Computed values

V_O with 2 N substituting for 2 adjacent O, near the amorphous SiO2/amorphous InGaZnO4 interface, 1.3 Å from interface 1 on the amorphous InGaZnO4 side | r2SCAN (remark: one site in one model; a metastable level in HSE06; the glass itself may hold the carrier; includes a wider rearrangement of the stack; an unsure charge correction; the same calculation in HSE06 missed its lab check) | ε(+2/+1) − E_VBM, a-InGaZnO4: 1.00 eV
Sn_Ga with added H near the a-Al2O3/a-InGaZnO4 interface, 0.6 Å from interface 1 on the amorphous InGaZnO4 side | TASK (remark: one site in one model; one charge is only metastable; the glass itself may hold the carrier; includes a wider rearrangement of the stack; the same calculation in HSE06 missed its lab check) | ε(+2/+1) − E_VBM, a-InGaZnO4: 3.04 eV